Calculated properties

HSEsol predicts that Mg on Al's site next to Mg on Al's site in alpha-Al2O3 [R-3c] (in its lowest form at each charge) (remark: the supercell may bias an open shell's anisotropy; not checked against measurements) has a minimum principal component of the elastic dipole tensor, charge state -1, Fermi level at the valence band maximum (positive for expansion) of 8.9 eV, a middle principal elastic dipole moment at charge -1, Fermi level at VBM (sign convention: positive expands the crystal) of 18.0 eV and a maximum eigenvalue of the elastic dipole tensor P$_{ij}$ for q = -1 and E$_F$ = E$_{VBM}$ (positive = expansive) of 20.8 eV. r2SCAN predicts that Mg on Si's site next to a vacancy of Si in 4H-SiC [P63mc] (in its lowest form at each charge) (remark: the spin is unsure; not checked against measurements) has a minimum principal component of the elastic dipole tensor, charge state +1, Fermi level at the valence band maximum (positive for expansion) of 2.2 eV, a middle principal elastic dipole moment at charge +1, Fermi level at VBM (sign convention: positive expands the crystal) of 15.4 eV and a maximum eigenvalue of the elastic dipole tensor P$_{ij}$ for q = +1 and E$_F$ = E$_{VBM}$ (positive = expansive) of 20.9 eV. HSE06 gives Ba on Hf's site next to a vacancy of O in monoclinic HfO2 [P21/c] (in its lowest form at each charge) (remark: not checked against measurements) a minimum principal component of the elastic dipole tensor, charge state -2, Fermi level at the valence band maximum (positive for expansion) of 8.8 eV, a middle principal elastic dipole moment at charge -2, Fermi level at VBM (sign convention: positive expands the crystal) of 20.8 eV and a maximum eigenvalue of the elastic dipole tensor P$_{ij}$ for q = -2 and E$_F$ = E$_{VBM}$ (positive = expansive) of 30.0 eV.